First-principles data

Formula & Space group & Case & Functional & Remark & ΔE_sub [eV] \\
\hline
Ti3B4 & C2/m & Ag substituting for Ti (7-fold site), 1 in 15 & r²SCAN & - & 3.62 \\
hexagonal Zr3Hf2Sb3 & P6_3/mcm & Ti at the Hf position (TiHf), 1 in 8 & r²SCAN & - & -0.19 \\
orthorhombic Zr2Br5Cl & Amm2 & Nb at the Zr position (NbZr), 1 in 8 & SevenNet-l3i5+D3(BJ) (machine-learned potential) & - & 2.01 \\
cubic CaB12Sn & Fm-3m & Al at the B position (AlB), 1 in 48 & optB88-vdW & doubtful: it includes the strain energy of another functional's geometry & 2.95 \\
rock-salt PbSe & Fm-3m & Ca substituting for Pb, 1 in 16 & PET-OMat-S (machine-learned potential) & - & -2.81 \\
orthorhombic Tl3FrI4 & Cmmm & In at the Tl position (InTl) (site 1 of 2), 1 in 12 & GGA-PBEsol & - & 0.42 \\
tetragonal HgAg2GeTe4 & I-4 & Al at the Hg position (AlHg), 1 in 4 & BEEF-vdW & doubtful: it includes the strain energy of another functional's geometry & -0.69 \\
rhombohedral In4CdAs4Se & R3m & S at the As position (SAs) (site 1 of 4), 1 in 16 & DFT-LDA & doubtful: it includes the strain energy of another functional's geometry & -0.44 \\
tetragonal Cu3AsSe4 & I-42m & Ru at the Cu position (RuCu) (site 2 of 2), 1 in 12 & GGA-PBEsol & - & 0.88 \\
MgTiTa & P4/nmm & W substituting for Ta, 1 in 8 & r²SCAN & - & -0.16 \\
YRuGa5 & P4/mmm & Fe substituting for Ru, 1 in 4 & GGA-PBEsol & - & 0.43 \\
orthorhombic CuPd2V & Fmmm & Mn at the vanadium position (Mn_{V}), 1 in 8 & r²SCAN & - & -0.29 \\
orthorhombic SnPd2 & Pnma & W at the Sn position (WSn), 1 in 8 & r2SCAN+SOC & doubtful: it includes the strain energy of another functional's geometry & 2.98 \\
rhombohedral magnesium cyanamide & R-3m & Co at the Mg position (CoMg), 1 in 16 & GGA-PBEsol & doubtful: two programs disagree under PBEsol & 4.20 \\
MgY2Pd3Al4 & P-4m2 & Pt substituting for Pd (8-fold site), 1 in 12 & r²SCAN & - & -0.76 \\
rhombohedral Rh4VMg3 & R-3m & Au at the Rh position (Au_{Rh}) (next to 7 Mg, 6 Rh and 1 V), 1 in 16 & SevenNet-l3i5 (machine-learned potential) & - & 0.10 \\
rhombohedral Sc4Sr3O9 & R3 & Cd at the Sc position (CdSc) (site 2 of 4), 1 in 8 & HSE & doubtful: it includes the strain energy of another functional's geometry & 8.77 \\
rhombohedral Ag4GeSb3Te8 & R-3m & P at the Te position (PTe) (next to 3 Ag and 3 Sb), 1 in 16 & PET-OMat-S (machine-learned potential) & - & 0.68 \\
trigonal Sn3SeTe2 & P-3m1 & Sb at the Se position (SbSe), 1 in 4 & DFT-LDA & doubtful: it includes the strain energy of another functional's geometry & 0.92 \\
cubic VCsCl6 & F-43m & Sn at the vanadium position (Sn_{V}), 1 in 4 & GGA-PBEsol & - & 1.82 \\
tetragonal platinum monosulfide & - & In at the Pt position (InPt), 1 in 16 & DFT-LDA & doubtful: it includes the strain energy of another functional's geometry & -0.07 \\
SiO2 & P-1 & Mg substituting for Si (site 2 of 2), 1 in 12 & LAK & doubtful: it includes the strain energy of another functional's geometry & 7.06 \\
hexagonal Co12Hf2Si7 & P-6 & Pt at the Co position (PtCo) (4-fold site), 1 in 24 & GGA-PBEsol & - & -0.08 \\
monoclinic La6SbBi5 & C2/m & Sn at the Bi position (SnBi) (site 1 of 3), 1 in 15 & DFT-LDA & doubtful: it includes the strain energy of another functional's geometry & 1.15 \\
cubic In7Y & Fm-3m & Cd at the In position (CdIn) (next to 10 In and 2 Y), 1 in 28 & mBEEF & doubtful: it includes the strain energy of another functional's geometry & 0.11 \\
triclinic SnZnAg2S3Te & P1 & P at the S position (PS) (site 2 of 2), 1 in 15 & r2SCAN+rVV10 & - & 1.58 \\
tetragonal Ag2Pd4La & I4/mmm & Au at the Ag position (AuAg), 1 in 8 & r2SCAN+D3(BJ)-ATM & - & -0.38 \\
Mg5Al9 & R-3m & Pb substituting for Al (site 1 of 3), 1 in 36 & r2SCAN+SOC & doubtful: it includes the strain energy of another functional's geometry & 0.75 \\
CaBiS2Br & C2/m & O substituting for S (4-fold site), 1 in 12 & GGA-PBEsol & - & -1.26 \\
orthorhombic barium disilicide & Pnma & Zn at the Si position (ZnSi) (site 1 of 3), 1 in 32 & HSE & - & 1.23 \\
low-temperature orthorhombic lanthanum cuprate & - & S at the O position (SO) (6-fold site), 1 in 16 & GGA-PBEsol & - & 3.29 \\
cubic Pd7Rh & Fm-3m & Pt at the Rh position (PtRh), 1 in 4 & r²SCAN & doubtful: it includes the strain energy of another functional's geometry & -0.49 \\